DFT results

At the HISS level, oxygen vacancy with incorporated sulfur near the interface between amorphous HfO<sub>2</sub> and the amorphous InGa<sub>3</sub>Zn<sub>2</sub>O<sub>8</sub> beneath it (z = 0.7 Å into amorphous InGa<sub>3</sub>Zn<sub>2</sub>O<sub>8</sub>, with z = 0 at interface 1) (remark: one site in one model; a metastable level in HSE06; includes a wider rearrangement of the stack; its depth differs with its charge; the same calculation in HSE06 missed its lab check) shows a +3/+2 CTL referenced to the VBM of amorphous InGa<sub>3</sub>Zn<sub>2</sub>O<sub>8</sub> of 2.70 eV. At the DFT (r2SCAN) level, O vacancy with 2 added H atoms near the amorphous Al<sub>2</sub>O<sub>3</sub>/amorphous InGa<sub>3</sub>Zn<sub>2</sub>O<sub>8</sub> interface (z = 4.9 Å into amorphous InGa<sub>3</sub>Zn<sub>2</sub>O<sub>8</sub>, with z = 0 at interface 1) (remark: one site in one model; one charge is only metastable; the glass itself may hold the carrier; the passivant doesn't stay bonded at the defect; includes a wider rearrangement of the stack; an unsure charge correction; the same calculation in HSE06 missed its lab check) shows a +3/+2 CTL referenced to the VBM of amorphous InGa<sub>3</sub>Zn<sub>2</sub>O<sub>8</sub> of 1.93 eV.